Calculated properties

Cd₄Zn₄Te₃S₅ in Cm | PBEsol+D3(BJ) (remark: doubtful: it includes the strain energy of another functional's geometry) | ΔE_mix vs. P3m1 CdZnTe₂ and P3m1 CdZnS₂ 28.98 meV atom⁻¹
Cd₂Zn₂Te₃S in Cm | PBEsol+D3(BJ) (remark: doubtful: it includes the strain energy of another functional's geometry) | ΔE_mix vs. P3m1 CdZnTe₂ and P3m1 CdZnS₂ 32.09 meV atom⁻¹